Calculated properties

## orthorhombic CrOCl in #59
r²SCAN+U+rVV10 results
rms displacement along one axis at 298 K (Cr): 0.071 Å
rms displacement along one axis at 298 K (O): 0.077 Å
rms displacement along one axis at 298 K (Cl): 0.108 Å

## K3PS4 in Pnma
r²SCAN+rVV10 results
rms displacement along one axis at 298 K (K): 0.167 Å
rms displacement along one axis at 298 K (P): 0.115 Å
rms displacement along one axis at 298 K (S): 0.142 Å

## monoclinic Y2RuO6 in #14
r2SCAN meta-GGA results
rms displacement along one axis at 298 K (Y): 0.083 Å
rms displacement along one axis at 298 K (Ru): 0.072 Å
rms displacement along one axis at 298 K (O): 0.089 Å

## triclinic ordered In0.25Ga1.75O3 in #2
r2SCAN meta-GGA results
rms displacement along one axis at 298 K (In): 0.066 Å
rms displacement along one axis at 298 K (Ga): 0.065 Å
rms displacement along one axis at 298 K (O): 0.074 Å

## L11 PtCu
r2SCAN meta-GGA results
rms displacement along one axis at 298 K (Pt): 0.064 Å
rms displacement along one axis at 298 K (Cu): 0.086 Å

## NiCu3 in Cmmm
r2SCAN meta-GGA results
rms displacement along one axis at 298 K (Ni): 0.073 Å
rms displacement along one axis at 298 K (Cu): 0.074 Å

## Ti2O(PO4)2 in C2/m
r2SCAN meta-GGA results
rms displacement along one axis at 298 K (Ti): 0.065 Å
rms displacement along one axis at 298 K (P): 0.062 Å
rms displacement along one axis at 298 K (O): 0.088 Å

## hexagonal Y3Mg7Ru in #194
r2SCAN meta-GGA results
rms displacement along one axis at 298 K (Y): 0.097 Å
rms displacement along one axis at 298 K (Mg): 0.122 Å
rms displacement along one axis at 298 K (Ru): 0.093 Å

## BaCaZnBi2 in Cmc21
r²SCAN+rVV10 results
rms displacement along one axis at 298 K (Ba): 0.123 Å
rms displacement along one axis at 298 K (Ca): 0.113 Å
rms displacement along one axis at 298 K (Zn): 0.127 Å
rms displacement along one axis at 298 K (Bi): 0.106 Å

## spinel Ni3S4
r2SCAN meta-GGA results
rms displacement along one axis at 298 K (Ni): 0.073 Å
rms displacement along one axis at 298 K (S): 0.075 Å

## rhombohedral Cr2AlC in #166
r2SCAN meta-GGA results
rms displacement along one axis at 298 K (Cr): 0.061 Å
rms displacement along one axis at 298 K (Al): 0.081 Å
rms displacement along one axis at 298 K (C): 0.066 Å

## beta-NaFeO2-type LiGaSe2
r2SCAN meta-GGA results
rms displacement along one axis at 298 K (Li): 0.152 Å
rms displacement along one axis at 298 K (Ga): 0.109 Å
rms displacement along one axis at 298 K (Se): 0.114 Å

## tetragonal BaAlGeF in #129
r2SCAN meta-GGA results
rms displacement along one axis at 298 K (Ba): 0.097 Å
rms displacement along one axis at 298 K (Al): 0.095 Å
rms displacement along one axis at 298 K (Ge): 0.092 Å
rms displacement along one axis at 298 K (F): 0.110 Å

## rhodonite (MnSiO3) in P-1
r²SCAN+U results
rms displacement along one axis at 298 K (Mn): 0.091 Å
rms displacement along one axis at 298 K (Si): 0.071 Å
rms displacement along one axis at 298 K (O): 0.093 Å

## garnet Li3Nd3W2O12
r2SCAN meta-GGA results
rms displacement along one axis at 298 K (Li): 0.096 Å
rms displacement along one axis at 298 K (Nd): 0.068 Å
rms displacement along one axis at 298 K (W): 0.062 Å
rms displacement along one axis at 298 K (O): 0.077 Å

## La3AgGeTe7 in P63
r²SCAN+rVV10 results
rms displacement along one axis at 298 K (Ag): 0.153 Å
rms displacement along one axis at 298 K (La): 0.101 Å
rms displacement along one axis at 298 K (Ge): 0.103 Å
rms displacement along one axis at 298 K (Te): 0.104 Å

## trigonal Sr3SeS2 in #164
r²SCAN+rVV10 results
rms displacement along one axis at 298 K (Sr): 0.092 Å
rms displacement along one axis at 298 K (Se): 0.092 Å
rms displacement along one axis at 298 K (S): 0.094 Å

## tetragonal Al2GeSe in #122
r2SCAN meta-GGA results
rms displacement along one axis at 298 K (Al): 0.102 Å
rms displacement along one axis at 298 K (Ge): 0.096 Å
rms displacement along one axis at 298 K (Se): 0.091 Å

## K2ThTeO6 in Fm-3m
r2SCAN meta-GGA results
rms displacement along one axis at 298 K (K): 0.109 Å
rms displacement along one axis at 298 K (Th): 0.055 Å
rms displacement along one axis at 298 K (Te): 0.051 Å
rms displacement along one axis at 298 K (O): 0.098 Å

## YAgGe in F-43m
r2SCAN meta-GGA results
rms displacement along one axis at 298 K (Y): 0.101 Å
rms displacement along one axis at 298 K (Ag): 0.107 Å
rms displacement along one axis at 298 K (Ge): 0.089 Å

## tetragonal AgMn2InSe4 in #121
r²SCAN+rVV10 results
rms displacement along one axis at 298 K (Ag): 0.188 Å
rms displacement along one axis at 298 K (Mn): 0.140 Å
rms displacement along one axis at 298 K (In): 0.132 Å
rms displacement along one axis at 298 K (Se): 0.133 Å

## molybdenite (MoS2) in #194
r²SCAN+rVV10 results
rms displacement along one axis at 298 K (Mo): 0.067 Å
rms displacement along one axis at 298 K (S): 0.077 Å

## orthorhombic CsSeCN in #62
r²SCAN+rVV10 results
rms displacement along one axis at 298 K (Cs): 0.180 Å
rms displacement along one axis at 298 K (C): 0.168 Å
rms displacement along one axis at 298 K (N): 0.199 Å
rms displacement along one axis at 298 K (Se): 0.190 Å

## monoclinic Pd(NO3)2 in #14
r²SCAN+rVV10 results
rms displacement along one axis at 298 K (Pd): 0.109 Å
rms displacement along one axis at 298 K (N): 0.115 Å
rms displacement along one axis at 298 K (O): 0.135 Å

## orthorhombic Ba2PO3N in #62
r2SCAN meta-GGA results
rms displacement along one axis at 298 K (Ba): 0.091 Å
rms displacement along one axis at 298 K (P): 0.072 Å
rms displacement along one axis at 298 K (O): 0.113 Å
rms displacement along one axis at 298 K (N): 0.096 Å

## Ni5O6 in C2/m
r²SCAN+U results
rms displacement along one axis at 298 K (Ni): 0.061 Å
rms displacement along one axis at 298 K (O): 0.070 Å

## tetragonal Na2SnF6 in #136
r2SCAN meta-GGA results
rms displacement along one axis at 298 K (Na): 0.127 Å
rms displacement along one axis at 298 K (Sn): 0.101 Å
rms displacement along one axis at 298 K (F): 0.144 Å

## beta-MgSO4
r2SCAN meta-GGA results
rms displacement along one axis at 298 K (Mg): 0.098 Å
rms displacement along one axis at 298 K (S): 0.070 Å
rms displacement along one axis at 298 K (O): 0.093 Å

## CuPdO2 in Pmna
r2SCAN meta-GGA results
rms displacement along one axis at 298 K (Cu): 0.079 Å
rms displacement along one axis at 298 K (Pd): 0.069 Å
rms displacement along one axis at 298 K (O): 0.079 Å

## CoAsS in Pca21
r2SCAN meta-GGA results
rms displacement along one axis at 298 K (Co): 0.054 Å
rms displacement along one axis at 298 K (As): 0.057 Å
rms displacement along one axis at 298 K (S): 0.059 Å

## hexagonal Sc3PdAu2In3 in #189
r2SCAN meta-GGA results
rms displacement along one axis at 298 K (Sc): 0.092 Å
rms displacement along one axis at 298 K (Pd): 0.092 Å
rms displacement along one axis at 298 K (Au): 0.097 Å
rms displacement along one axis at 298 K (In): 0.087 Å

## samsonite (Ag4MnSb2S6)
r2SCAN meta-GGA results
rms displacement along one axis at 298 K (Ag): 0.178 Å
rms displacement along one axis at 298 K (Mn): 0.123 Å
rms displacement along one axis at 298 K (Sb): 0.111 Å
rms displacement along one axis at 298 K (S): 0.115 Å